Simulation summary

Task: estimate the HSE06 hybrid DFT result for Sn3Si2Ge11 [Pm] (remark: doubtful: it includes the strain energy of another functional's geometry).
Answer: ΔH_mix relative to Sn5Ge11 (Pm) and Si5Ge11 (Pm) 26.77 meV atom⁻¹